Simulation summary

Task: estimate the LDA result for a (11$\bar{2}$0)-oriented surface of trigonal CIn$_2$S [#156] (thickness t = 3.8 Å) (remark: doubtful: it includes the strain energy of another functional's geometry).
Answer: specific surface energy 0.80 J/m²